Simulation summary

KNaEuNbO<sub>5</sub> (space group P4/nmm), (1 0 1) facet, terminated by a half layer of Na over 2 O; DFT-r2SCAN; local magnetic moment of the topmost Eu atoms 5.99 Bohr magnetons
brezinaite (Cr<sub>3</sub>S<sub>4</sub>), (2 0 -1) facet, terminated by S over Cr; DFT-r2SCAN; local magnetic moment of the topmost Cr atoms 2.70 Bohr magnetons
Sc3FeSi3 (space group C2/m), (100) surface, ending in half a plane of Sc over half a plane of Si, half a plane of Si, half a plane of ScFe, half a plane of ScFe, half a plane of Si, Si, Sc, half a plane of Si, half a plane of Sc and Sc; DFT-r2SCAN; local magnetic moment of the topmost Fe atoms 1.80 Bohr magnetons
B2 TiCo, (1 0 0) facet, terminated by a half layer of Co over Ti; DFT-r2SCAN; local magnetic moment of the topmost Co atoms 1.24 Bohr magnetons
thortveitite-type Mn<sub>2</sub>P<sub>2</sub>O<sub>7</sub> (space group C2/m), (1 1 -1) facet, terminated by a half layer of O over O and Mn; r²SCAN+U; local magnetic moment of the topmost Mn atoms 4.06 Bohr magnetons
YVOSe<sub>2</sub> (space group C2/m), (2 0 -1) facet, terminated by a half layer of V over Se; DFT-r2SCAN; local magnetic moment of the topmost V atoms 0.81 Bohr magnetons
NaCu(SO<sub>4</sub>)F (space group C2/c), (1 0 0) facet, terminated by O over O and NaCuSF; DFT-r2SCAN; local magnetic moment of the topmost Cu atoms 0.71 Bohr magnetons
Sr<sub>2</sub>CuWO<sub>6</sub> (space group I4/m), (0 0 1) facet, terminated by a half layer of Sr over O; DFT-r2SCAN; local magnetic moment of the topmost Cu atoms 0.67 Bohr magnetons
La<sub>2</sub>Co<sub>2</sub>Ga<sub>2</sub>C (space group C2/m), (0 0 1) facet, terminated by La over Ga; DFT-r2SCAN; local magnetic moment of the topmost Co atoms 0.93 Bohr magnetons
MnFeO(BO<sub>3</sub>) (space group Pnma), (1 1 0) facet, terminated by a half layer of O over B; r²SCAN+U; local magnetic moment of the topmost Fe atoms 3.36 Bohr magnetons; local magnetic moment of the topmost Mn atoms 3.98 Bohr magnetons; local magnetic moment of the topmost O atoms 0.05 Bohr magnetons
Co<sub>2</sub>B<sub>2</sub>O<sub>5</sub> (space group P-1), (1 0 -2) facet, terminated by O over O and Co<sub>2</sub>B<sub>2</sub>O; r²SCAN+U; local magnetic moment of the topmost Co atoms 2.54 Bohr magnetons
Co<sub>2</sub>Ir<sub>3</sub> (space group R-3m), (10-11) facet, terminated by a half layer of Ir over Ir and Co; DFT-r2SCAN; local magnetic moment of the topmost Co atoms 2.12 Bohr magnetons
NiRh<sub>3</sub>Ga<sub>2</sub> (space group P-3m1), (10-10) facet, terminated by RhGa over NiRh; DFT-r2SCAN; local magnetic moment of the topmost Rh atoms 0.55 Bohr magnetons; local magnetic moment of the topmost Ni atoms 1.05 Bohr magnetons
MnC6O6N2H6S2F6 (space group P-1), (021) surface, ending in ON over F; r²SCAN+U+rVV10; local magnetic moment of the topmost Mn atoms 4.16 Bohr magnetons
FeCr<sub>2</sub>Te<sub>4</sub> (space group C2/m), (2 0 -1) facet, terminated by Te over Cr; DFT-r2SCAN; local magnetic moment of the topmost Cr atoms 3.36 Bohr magnetons; local magnetic moment of the topmost Fe atoms 3.32 Bohr magnetons
Sr<sub>5</sub>InGe<sub>2</sub> (space group I4/mcm), (1 0 1) facet, terminated by a half layer of In over Sr; DFT-r2SCAN; local magnetic moment of the topmost In atoms 0.62 Bohr magnetons
MnAsS (space group Pmn21), (110) surface, ending in AsS over Mn; DFT-r2SCAN; local magnetic moment of the topmost Mn atoms 3.78 Bohr magnetons
NiGeO<sub>3</sub> (space group R-3), (01-12) facet, terminated by O over O and NiGe; r²SCAN+U; local magnetic moment of the topmost Ni atoms 1.66 Bohr magnetons
MnAu<sub>2</sub> (space group I4/mmm), (1 1 0) facet, terminated by MnAu<sub>2</sub> over MnAu<sub>2</sub>; DFT-r2SCAN; local magnetic moment of the topmost Mn atoms 4.33 Bohr magnetons
Mn<sub>3</sub>Co<sub>20</sub>B<sub>6</sub> (space group Fm-3m), (1 0 0) facet, terminated by a half layer of Mn over B; DFT-r2SCAN; local magnetic moment of the topmost Mn atoms 3.87 Bohr magnetons; local magnetic moment of the topmost Co atoms 1.93 Bohr magnetons
Ba2SrRuO6 (space group I4/m), (100) surface, ending in O over O and Ba2SrRuO2; DFT-r2SCAN; local magnetic moment of the topmost Ru atoms 0.81 Bohr magnetons
K<sub>6</sub>Co<sub>2</sub>O<sub>7</sub> (space group P2<sub>1</sub>/c), (1 0 -2) facet, terminated by O over K; r²SCAN+U; local magnetic moment of the topmost O atoms 0.46 Bohr magnetons; local magnetic moment of the topmost Co atoms 2.89 Bohr magnetons
CaCuP4O12 (space group C2/c), (11-1) surface, ending in O (out of PO) over half a plane of P, 3 O, P (out of PO) and O; DFT-r2SCAN; local magnetic moment of the topmost Cu atoms 0.72 Bohr magnetons
ScMn<sub>2</sub>BC (space group Cmcm), (1 0 0) facet, terminated by ScMn<sub>2</sub>BC over ScMn<sub>2</sub>BC; DFT-r2SCAN; local magnetic moment of the topmost Mn atoms 2.37 Bohr magnetons